DFT results

harmonic transition-state theory on rev-vdW-DF2 gives CH₂CHCH₂* dissociating to CH₂CHCH* + H* on Al/Cu-terminated θ-CuAl₂(101) (remark: this method missed its lab check on barriers) a base-10 logarithm of the per-site reverse rate constant in s⁻¹ at 300 °C and unit coverages of 4.6.
harmonic transition-state theory on rev-vdW-DF2 predicts that surface Al(CH₃)₃ splitting into Al(CH₃)₂ and CH₃, all adsorbed, on Al/Co-terminated CoAl(110) precovered with 6.6 Cl per nm² (simulation cell of 0.91 nm² in the surface plane) (remark: this method missed its lab check on clean surfaces' barriers; the saddle has no imaginary mode on a rigid slab; the layer rearranges into a higher form than its reference, and a lower one may exist; any barrier to entering the layer is left out; DFT didn't follow the whole path) has a log10 of the reactive sticking coefficient at 300 °C, neglecting site blocking by the layer of -4.9.
HSE06 gives the Y_Zr-Ta_Zr associate in monoclinic zirconia (charge +1, spin 1/2, about C1 symmetry, nucleus: Y with 7 O at 2.18 to 2.36 Å, part of the defect, 2.36 Å from the atom with the most spin) a ∫(ρ↑ − ρ↓) dV over the atom's Voronoi cell of -0.005 electrons, an integrated s spin density inside the atomic PAW sphere of -0.001 electrons, a p-projected spin magnetization within the atom's PAW sphere of -0.003 electrons and an integrated d spin density inside the atomic PAW sphere of -0.007 electrons.
ωB97M-V/SMD//B3LYP-D4 predicts that the aqueous cleavage of the Si-Si bond of SiH2(OH)-SiH3 (a cluster model of silicon) by acid hydrolysis with H3O⁺ (3 further explicit waters, etchant at 1 mol/L, direct path with no adduct) (remark: this method missed its lab check; probably too high, as the hydronium must stay beside the bond) has a relative electronic energy of the pre-reactive complex (separated reactants set to zero) of -30.5 kJ mol⁻¹, an electronic energy of the transition state relative to the separated reactants (Si-O forms, Si-Si breaks and 3 H transfers) of 89.1 kJ/mol and an electronic energy change from the isolated reactants to the product complex of -120.0 kJ mol⁻¹.
ωB97M-V/SMD//B3LYP-D4 gives the Nb–N bond-breaking step in wet etching of surface-oxidized niobium nitride by aqueous HF with H₃O⁺ (NbO(OH)₂-NHNbO(OH)₂ cluster) (reactants plus 3 explicit H2O, preformed etchant complex conc. 1 M, incoming group attaches to the metal first) (remark: this method missed its lab check; the change with temperature is unreliable; the metal has fewer neighbors than in many solids, so may react far more easily than its film; the metal may hold too few waters; ωB97M-V's barriers on metals are below measured ones; forms with a further bridge, which can be much lower, were left out) a Gibbs free energy barrier at 80 °C (largest rise from the reactants or any preceding minimum) of 28.8 kJ mol⁻¹ and a lg(k/s⁻¹) per bond from Eyring theory at 80 °C and c(preassociated etchant) = 1 mol/L of 8.6.
TASK predicts that V_Ga near the SiO₂/GaN interface on the polar faces of GaN (depth 3.3 Å in GaN, interface 1 = Ga-polar (0001) GaN meeting SiO₂, 4 N nearest neighbours) (remark: one site in one model; not converged with the cell's size; the same calculation in HSE06 missed its lab check) has an effective Hubbard correlation energy U of the defect at charge -1 of 0.78 eV and an effective Hubbard correlation energy U of the defect at charge -2 of 0.56 eV.
ωB97M-V/SMD//B3LYP-D4 predicts that H₃PO₄-induced splitting of Al(OH)F(H₂O)-NHAl(OH)₂(H₂O) (AlN model cluster) at its Al–N bond under aqueous conditions (3 additional explicit water molecules, 1 M etchant, pathway in which the metal first binds the incoming group) (remark: this method missed its lab check; no saddle was found, so a constrained structure stands in for it; includes the metal's uptake of water; the metal may hold too few waters; forms with a further bridge, which can be much lower, were left out) has a relative free energy of TS2 at 25 °C (Al-N cleavage, separated reactants taken as zero) of -5.4 kJ mol⁻¹.
r2SCAN+rVV10 predicts that 6-atom Mg cluster on the Rh(111) surface (before reaction with the surface) (remark: this method missed its lab check; a larger cell may hold a lower, longer shape; the program warned about an electronic state; the slab's magnetism may be an artefact) has an energy of the heaped or upright form relative to the flat-lying form of 1.40 eV.
ωB97X-D3(BJ) predicts that the gas-phase oxidative addition Rh(C₂H₄)(acac) + CH₄ → RhH(C₂H₄)(acac)(CH₃), acac = pentane-2,4-dionate (acac: acetylacetonate) has a Rh partial charge in the first reactant (Hirshfeld scheme) of 0.33 e, a r(C-H) for the reacting bond of reactant 2 of 1.10 angstrom, a Mayer bond order of the reacting C-H bond in the second reactant of 1.00 and a q(C) (Hirshfeld, second reactant) of -0.17 e.
HSE06 on r2SCAN+rVV10 geometries predicts that wurtzite Zn0.67Mg0.33O with Se on 8.33% of the anion sites (stress-free, one quasi-random Zn32Mg16O44Se4 cell) (remark: this method missed its lab check) has a theoretical band gap E_g (counting any defect levels) of 2.79 eV.
RPBE//r2SCAN+rVV10 predicts that the ligand transfer F* + BCl3 → Cl* + BFCl2, which hands Cl to a top Hf atom (originally bonded to 6 F; already with 1 Cl in place of as many F) on HfF4(100) (1.52 nm² cell) (remark: not checked against measurements) has a ΔE of the deepest bound state found vs. the separated reactants of 0.99 eV and a ΔE_r from the lowest-energy bound state found to the separated products of -0.59 eV.
r2SCAN with HSE06 band edges + a polaron self-interaction correction gives a Na_Ga center in gallium aluminum phosphide Ga₃AlP₄ in P-43m (ordered alloy, at the chemical-potential limit that minimizes the defect formation energy, μ_Na = -0.71 eV and μ_Ga = -0.74 eV referenced to the elements) (remark: not checked against measurements) a defect formation energy at the valence band maximum (q = -1) of 3.85 eV.
r2SCAN gives a Cu_Si center in IrSi (iridium monosilicide) in Pnma (remark: not checked against measurements) a Cu impurity formation energy, referenced to bulk Cu and bulk Si of 2.65 eV.
PBEsol on HSE06 geometries predicts that the V_Ga-Sn_Ga associate in β-gallium oxide in C2/m (charge 0, spin 1, on the Ga site with 4 O at a mean 1.84 Å and the Ga site with 4 O at a mean 1.84 Å, about C2h symmetry, nucleus: Ga with 6 O at 1.92 to 2.08 Å, 1.98 Å from the atom with the most spin, mean of 4 alike) has a C_Q(⁶⁹Ga) of 11.2 MHz and a ∫(ρ↑ − ρ↓) dV over the atom's Voronoi cell of -0.006 electrons.
RPBE ΔSCF on r2SCAN+rVV10 geometries gives an N atom (bonded to N, and to 2 Ta of the surface) of intact adsorbed N2 on clean, distorted cubic TaN(100) surface (areal coverage of 0.65 per square nanometer) (remark: its lab check passed, but had no case like this; the thin slab distorts; the surface is metastable, as it has a lower form; the slab is probably too thin, so it may be 0.4 eV off) a N 1s binding energy (referenced to the Fermi level, calibrated to one measured line) of 398.74 eV and a XPS chemical shift of N 1s from the substrate component of 0.29 eV.
r2SCAN with HSE06 band edges gives Mn on In's site in wurtzite InN in P63mc (remark: a further charge may be stable; this method missed its lab check) a most positive stable charge state of 2 e and a minimum stable charge state of 1 e.
PBEsol gives the band of the O-H stretch of weakly hydrogen-bonded OH bonded to Si (the higher in wavenumber of 2 such; 2 modes per cell) at the reacting site before the step O-H* + Mo(NMe2)4 → O-Mo(NMe2)3* + HNMe2 on α-cristobalite SiO2(101) with 4.9 single silanols per nm² (1.6 nm² cell) (remark: not checked against measurements) an infrared intensity per cell for polarization perpendicular to the surface of 2.6 km/mol.
ωB97X-D3(BJ) gives the reactant complex of the gas-phase ligand exchange Mo(CH3)2F4 + Al(CH3)3 → Mo(CH3)3F3 + Al(CH3)2F (singlet) a length of the Mo–F bond that is cleaved in the reaction of 2.02 angstrom, a MBO of the Mo–F bond that breaks in the reaction of 0.51, a length of the Al–C bond that is cleaved in the reaction of 1.98 angstrom, a MBO of the Al–C bond that breaks in the reaction of 1.02, a r(Mo–C) for the bond made in the reaction of 3.90 angstrom and a MBO(Mo–C) for the bond formed during the reaction of 0.00.
r2SCAN+rVV10//rev-vdW-DF2 gives CH₃ on the Si-terminated (10-12) surface of NbSi₂ precovered with 9.1 Cl/nm² (simulation cell of 1.53 nm² in the surface plane) (remark: the same calculation in rev-vdW-DF2 missed its lab check on clean surfaces; the surface itself rearranges; the layer rearranges into a higher form than its reference, and a lower one may exist; the layer has a lower arrangement that the search missed; the search may have missed a lower arrangement of the layer; may include a further rebuilding of the surface) an E_ad (negative = bound) of -1.93 eV and a change in adsorbate binding energy from the clean surface (positive = weakened, negative = strengthened) of 0.59 eV.
r2SCAN+rVV10 predicts that initially bare rutile SnO2(110), after replacing 2.3 O per nm² by 2 F each (1.29 nm² cell) (remark: from a provisional projection; sensitive to the slab's thickness) has an initial-state average ICOHP of the back bonds to O left unbroken, for surface Sn that gains 1 added F neighbors of -4.54 eV and a post-modification mean ICOHP of surviving back bonds to O at surface Sn bonded to 1 added F of -4.66 eV.
optB86b-vdW on r2SCAN geometries predicts that diffusion of interstitial Pd in V₂N (divanadium nitride) in P-31m (remark: not checked against measurements) has an in-plane migration barrier, (001) plane of 1.71 eV, a migration energy for three-dimensional diffusion of 3.02 eV and a formation energy of the highest transition state for Pd migration, referenced to bulk Pd of 6.68 eV.
LDA predicts that tetragonal (P42/nmc) Hf0.25Zr0.75O2 with Ti on 6.25% of the cation sites (stress-free, one quasi-random Zr23Hf7Ti2O64 cell) (remark: the same calculation in r2SCAN+rVV10 missed its lab check; the cell is held, and may deform if free) has a mean static relative permittivity at constant strain of 45.6, a lowest principal static dielectric constant at constant strain of 20.9, a middle principal static relative permittivity at fixed strain of 54.9 and a maximum principal value of the clamped static dielectric tensor (constant strain) of 61.1.
LAK ΔSCF on r2SCAN geometries predicts that an O atom (neighbours Zn at 1.96 Å (which has 4 O), Ga at 1.99 Å (5 O), Zn at 2.03 Å (4 O), Zn at 2.06 Å (4 O); 3.7 Å from the defect) at interstitial H (charge -1; as H on metal; nearest metals Zn at 1.7 Å, Zn at 1.7 Å, Zn at 2.6 Å, Zn at 2.7 Å and Zn at 3.0 Å) in amorphous indium gallium zinc oxide with an atomic ratio of In:Ga:Zn = 2:1:3 (remark: not checked against measurements; a learned potential made the glass; usually not the lowest form at this charge; includes a lasting rearrangement of the glass; without the cell's charged background, about 0.2 eV higher per unit of positive charge) has an O 1s XPS binding energy shift vs. the mean over O atoms in the defect-free film of -0.09 eV.
rev-vdW-DF2 predicts that the band of the antisymmetric Si-C stretch of CH3 bonded to Si (mixed with the rock of CH3 bonded to Si; one mode per cell) at the reacting site after the step SiMe3(NMe2) → SiMe3* + NMe2* on clean InP(110) (lateral cell size 1.5 nm²) (remark: not checked against measurements; the product may have lower forms) has an infrared intensity per cell for polarization perpendicular to the surface of 0.5 km/mol.